First-principles data

We ran r2SCAN+U on MgVSi2O6 (C2/c) and found that its formation enthalpy is -2.9 eV per atom.